Computed values

Calculations on Al$_{3}$NiPt (space group P3m1) with DFT (LDA) yield a DOS within ~0.4 eV of E$_{F}$ of 0.238 states/eV per atom.
With revPBE, we obtain for a neutral S vacancy (site 3 of 4) in W$_{3}$NbS$_{8}$ (space group P$\bar{6}$m2) (simulation box of 36 atoms) (remark: doubtful: the average over energy may be far from the value at the Fermi level itself, and can even change the other way) a DOS within ~0.4 eV of E$_{F}$ of 0.203 states/eV per atom.
With DFT-PBEsol, we obtain for the (10-10) surface of hcp Zn (space group P63/mmc) (6.9 Å film) a DOS within ~0.4 eV of E$_{F}$ of 0.290 states/eV per atom.
With PBE+D3(BJ), we obtain for a Sc dopant on a Ti site in MoTiS$_{2}$Se$_{2}$ (space group P$\bar{6}$m2) (1-in-4 replacement) a DOS within ~0.4 eV of E$_{F}$ of 0.209 states/eV per atom.